Simulation summary

Crystal; Symmetry; Method; Remark; Result
ScHfP2; I41/amd; LDA; -; density of states within about 0.2 eV of the Fermi energy 0.344 states/eV per atom
ordered AlW0.5Mo0.5; P4mm, #99; HSE; -; "density of states within about 0.2 eV of the Fermi energy 0.311 states/eV per atom; ⟨vF⟩ 6.418 10⁵ m/s"
VGe2; I4/mmm; r²SCAN; -; "density of states within about 0.2 eV of the Fermi energy 0.407 states/eV per atom; ⟨vF⟩ 5.193 10⁵ m/s; Hill shear modulus 115.0 GPa; E_Hill 273.1 GPa; C11 232.1 GPa; C12 122.9 GPa"
Nb3Se2Te4; P3m1, #156; MVS; -; density of states within about 0.2 eV of the Fermi energy 0.967 states/eV per atom
VRuCu2; P4/mmm, #123; rSCAN; -; "density of states within about 0.2 eV of the Fermi energy 0.741 states/eV per atom; ⟨vF⟩ 3.125 10⁵ m/s"
SrMgPdGe2; I-4m2; WC; -; density of states within about 0.2 eV of the Fermi energy 0.329 states/eV per atom
ordered CSi0.5Ge1.5; Imm2, #44; SOGGA11; -; density of states within about 0.2 eV of the Fermi energy 0.172 states/eV per atom
RbNiSe2; I-4m2, #119; LDA; -; "density of states within about 0.2 eV of the Fermi energy 0.700 states/eV per atom; ⟨vF⟩ 3.974 10⁵ m/s"
BaLaCuSe4; I4mm, #107; r2SCAN+D4; -; density of states within about 0.2 eV of the Fermi energy 0.258 states/eV per atom
Zr2Sn; P6_3/mmc, #194; r2SCAN+SOC; doubtful; density of states within about 0.2 eV of the Fermi energy 0.297 states/eV per atom
Ti3VSi4; Pmmm, #47; r2SCAN+D3(BJ); -; density of states within about 0.2 eV of the Fermi energy 0.579 states/eV per atom
Pd7Ni; Fm-3m, #225; vdW-DF-C09; doubtful: the run may have ended in a false, metastable or unconverged electronic or spin state; "density of states within about 0.2 eV of the Fermi energy 2.330 states/eV per atom; maximum spin magnetic moment on a single atom 0.000 μ_B"